Calculated properties

Calculations on Ga3InSc2N6 (space group Pm, No. 6) (-1.5% biaxial strain in the (010) plane) with GGA-PBEsol yield an a of 5.284 Å, a length of lattice vector b of 3.142 Å, a lattice parameter c of 7.477 Å, a ρ_calc of 6.660 g/cm3, an avg. NN distance rNN of 2.113 Å and a shortest Sc–neighbor distance in the first coordination shell of 2.176 Å.